Simulation summary

Crystal & Symmetry & System & experiment & Theory & Remark & Result \\
\hline
Rb2KAsF6 & Fm-3m & +0.75% shear strain between [001] and [110] & - & r2SCAN & doubtful & m$_{h}$* (harmonic average over directions) 2.066 m_e \\
B3 BeS & - & - & - & RPBE & - & m$_{h}$* (harmonic average over directions) 0.460 m_e \\
MnO & R$\bar{3}$m, no. 166 & - & ordered moment 4.7 μB (NaCl type, rhombohedrally distorted, for Mn) & r2SCAN & - & m$_{h}$* (harmonic average over directions) 0.827 m_e; highest spin magnetic moment among all atomic sites 4.424 Bohr magnetons \\
SnSi3O8 & Immm & - & - & PBEsol & - & m$_{h}$* (harmonic average over directions) 1.362 m_e; VRH shear modulus G 148.8 GPa; polycrystalline Young's modulus (Hill) 373.8 GPa; ν$_{VRH}$ 0.256; longitudinal sound velocity v$_{l}$ (polycrystalline) 9.402 km/s \\
Ta$_{2}$O$_{5}$ & Cmmm, no. 65 & uniaxial [100] strain of +1.5% & - & PBE & - & m$_{h}$* (harmonic average over directions) 2.250 m_e; E$_{strain}$ 2.343 meV per atom; stress along the uniaxial loading direction (positive for tension) 3.715 GPa \\
ordered Ge$_{0.2}$Si$_{0.8}$ & R3m, no. 160 & +0.75% (0001) biaxial strain & - & PBEsol & - & m$_{h}$* (harmonic average over directions) 0.206 m_e; E$_{strain}$ 1.402 meV per atom; mean in-plane stress σ$_{∥}$ (positive = tensile) 1.510 GPa \\
ordered Ge$_{0.5}$Si$_{2.5}$N$_{4}$ & Pm, no. 6 & -2% (010) biaxial strain & - & GFN1-xTB (tight binding) & - & m$_{h}$* (harmonic average over directions) 1.748 m_e; E$_{strain}$ 11.29 meV per atom; mean in-plane stress σ$_{∥}$ (positive = tensile) -7.955 GPa \\
ordered In$_{0.5}$Al$_{0.5}$Sb & P$\bar{4}$m2, no. 115 & uniaxial [100] strain of -1% & - & mBJ & - & m$_{h}$* (harmonic average over directions) 0.164 m_e \\
ordered WSe$_{0.25}$S$_{1.75}$ & Cm, no. 8 & under biaxial strain of -3.6% in the (100) plane, other dimensions fixed & - & PBE+D3(BJ) & - & m$_{h}$* (harmonic average over directions) 0.804 m_e; E$_{strain}$ 47.00 meV per atom; mean in-plane stress σ$_{∥}$ (positive = tensile) -12.49 GPa \\
Li$_{8}$PbO$_{6}$ & R$\bar{3}$, no. 148 & uniaxial [0001] strain of +1.6%, laterally clamped & - & PBEsol & doubtful & m$_{h}$* (harmonic average over directions) 1.531 m_e \\
Al6PAs3Sb2 & P3m1 & at 2 GPa & - & PBE & - & m$_{h}$* (harmonic average over directions) 0.272 m_e \\
PbTaAsO$_{6}$ & P312, no. 149 & - & - & LDA & - & m$_{h}$* (harmonic average over directions) 0.596 m_e \\